Simulation summary

tetragonal GdFeSi (space group No. 129), Ga substituting for Si (GaSi), 1 in 8
functional: DFT (PBEsol)
lattice constant a: 4.014 Å
lattice constant c: 6.535 Å
mean distance from the doped site to its 4 nearest neighbours: 2.407 Å
change in volume per atom: 0.891 %

Ruddlesden-Popper Ba2SnO4
functional: HSE06+BSE
refractive index at 589 nm with excitons: 2.128